r2SCAN+rVV10 predicts that C₄H₁₀N₃O₅P [P1̄] has a conduction-band effective mass of 4.10 m0.
r2SCAN gives ZnTiO₃ (zinc metatitanate) [Cmc2₁] a conduction-band effective mass of 3.10 m0.
r2SCAN gives Na4Tb3BiS8 [R-3m] a conduction-band effective mass of 0.70 m0.
r2SCAN+rVV10 predicts that CeCuBr₆ [C2/m] has a conduction-band effective mass of 7.80 m0.
r2SCAN+U predicts that TlU₃O₉ [Cmmm] has a conduction-band effective mass of 24.00 m0.
r2SCAN predicts that K3Ho2YO6 [C2/m] has a conduction-band effective mass of 0.68 m0.
r2SCAN+rVV10 gives C₃₄H₄₄ [P1̄] a conduction-band effective mass of 6.40 m0.
r2SCAN+U gives Na₆Ni₃MnSb₂O₁₂ [P2] a conduction-band effective mass of 0.40 m0.
r2SCAN gives CuAuF₅ [P1̄] a conduction-band effective mass of 2.50 m0.
r2SCAN gives AlTc3O12 [R3c] a conduction-band effective mass of 8.90 m0.
r2SCAN+rVV10 predicts that CsNdGeI₆ [P312] has a conduction-band effective mass of 2.40 m0.
r2SCAN+rVV10 gives CsTiPo₂ [C2/c] a conduction-band effective mass of 1.60 m0.
r2SCAN+U predicts that MgMn₆Nb₄O₁₈ [P3] has a conduction-band effective mass of 9.30 m0.
r2SCAN+U gives UO(AsO₄) [C2/c] a conduction-band effective mass of 3.30 m0.
r2SCAN predicts that AgTaF6 [C2/m] has a conduction-band effective mass of 5.10 m0.
r2SCAN+rVV10 predicts that Cs₂CaCdAs₂ [P4̄m2] has a conduction-band effective mass of 0.20 m0.
r2SCAN+rVV10 predicts that C14H13NOS [P21] has a conduction-band effective mass of 7.40 m0.
r2SCAN gives Cs₂HfW₃O₁₂ [C2] a conduction-band effective mass of 3.60 m0.
r2SCAN+U+rVV10 gives MnHfCl₆ [R3̄] a conduction-band effective mass of 2.80 m0.
r2SCAN+rVV10 predicts that Na2CdGeS4 [I-4] has a conduction-band effective mass of 0.33 m0.
r2SCAN+rVV10 gives ordered Sr₀.₆₂₅Ca₀.₃₇₅Te [R3̄m] a conduction-band effective mass of 0.39 m0.
r2SCAN+rVV10 gives Tl₃TmSc₂Te₆ [C2/m] a conduction-band effective mass of 0.82 m0.
r2SCAN+rVV10 predicts that MgPtF6 [C2/m] has a conduction-band effective mass of 3.40 m0.
r2SCAN predicts that delafossite LaCuO₂ has a conduction-band effective mass of 0.79 m0.